r2SCAN+rVV10 run on RbGeSbBr6 in P312 finished: volume per atom = 36.5 Å^3/atom